Computed values

B3LYP-D4/C-PCM run on intermediate 2 of the aqueous SiF3-NHSiF3 + HF2⁻ reaction (silicon nitride cluster model, Si–N cleavage), 3 further explicit waters, etchant at 1 mol/L, associative path; at this point: adduct finished: silicon–nitrogen separation along the bond to the leaving group = 1.745 Å, Si–O bond distance (new bond) = 1.684 Å, angle θ between the newly formed bond and the bond to the leaving group (LG) = 124 deg